Within a calculation of masses (PBEsol's bands fitted to HSE06's, with spin-orbit coupling), trigonal Ge4 S5 Zn1 (space group P3m1, No. 156) (carriers: electrons) is found to have a HSE06 minimum direct CB1–CB2 splitting near the CBM of 0.76 eV and a minimum vertical separation between the two lowest conduction bands near the CBM (HSE06, up to 5 eV) of 0.76 eV.

Within a calculation of masses (PBEsol's bands fitted to HSE06's, without spin-orbit coupling), trigonal As4 Mg5 Sr1 (space group P$\bar{3}$m1, No. 164) (carriers: electrons) is found to have a HSE06 minimum direct CB1–CB2 splitting near the CBM of 0.14 eV.